| Compound | Functional | Remark | Electron barrier [eV] | Hole barrier [eV] |
|---|---|---|---|---|
| WSi2/AlSb(110) | r2SCAN with HSE06 band edges | this method failed a lab check: a barrier's change between two contacts on one III–V crystal; this method failed a lab check: a barrier's change between two nitrides or other such compounds on Si or Ge | 0.812 | 0.759 |
| face-centered cubic Au(100) contact on hexagonal LaSeF(10-10) | r2SCAN+rVV10 with HSE06 band edges | this method failed a lab check: a barrier's change between two metals on one substrate | 1.64 | 0.807 |
| monolayer MoS2 on Cu(110) | r2SCAN+rVV10 with HSE06 band edges | this method failed a lab check: a barrier's change between two contacts, against spectra | 0.491 | 1.59 |
| Cmcm ZrSi2(001) on I41/amd ZrSiO4(110) | r2SCAN+rVV10 with HSE06 band edges | this method failed a lab check: a barrier's change between two metals on one substrate | 1.38 | 5.10 |
| face-centered cubic Al(111) contact on cubic RbBr(100) | r2SCAN+rVV10 with HSE06 band edges | this method failed a lab check: a barrier's change between two metals on one substrate | 2.30 | 3.06 |
| hexagonal Sm(0001) contact on cubic GeTe(111) | r2SCAN+rVV10 with HSE06 band edges | this method failed a lab check: a barrier's change between two metals on one substrate; 4f levels left out | 0.107 | 0.174 |
| Im-3m Nb(100) on R-3c Ga2O3(01-12) | r2SCAN+rVV10 with HSE06 band edges | this method failed a lab check: a barrier's change between two metals on one substrate | 0.749 | 3.89 |
| hexagonal Pr(0001) contact on palmierite-type Ba3V2O8(0001) | r2SCAN+rVV10 with HSE06 band edges | this method failed a lab check: a barrier's change between two metals on one substrate; 4f levels left out | 0.485 | 4.86 |
| Be/Cd2SeTe(001) | r2SCAN with HSE06 band edges | this method failed a lab check: a barrier's change between two contacts on one III–V crystal; this method failed a lab check: a barrier's change between two nitrides or other such compounds on Si or Ge | -0.0462 | 1.14 |
| rhombohedral PdCoO2(0001) contact on hexagonal AlN(11-20) | r2SCAN+rVV10 with HSE06 band edges | this method failed a lab check: a barrier's change between two metals on one substrate | 3.65 | 2.00 |
| cubic HfRu(100) contact on orthorhombic Ag2BaSnS4(001), fit 3 | r2SCAN+rVV10 with HSE06 band edges | this method failed a lab check: a barrier's change between two metals on one substrate | 0.918 | 0.402 |
| Fm-3m Ag(111) on Pbcn CaNb2O6(010), fit 2 | r2SCAN+rVV10 with HSE06 band edges | this method failed a lab check: a barrier's change between two metals on one substrate | 1.09 | 4.19 |